First-principles data

Task: estimate the r²SCAN+rVV10 result for a self-supporting (101)-cut sheet of tetragonal anatase (I41/amd) TiO2 made up of 6 layers of cations (2×1 cell, bare, 2 Sc_Ti + 1 V_O per 39 Å² cell, dopants in the second cation layer) (remark: this method missed its lab check).
Answer: segregation energy from the film's middle (negative if favorable) 0.031 eV per Sc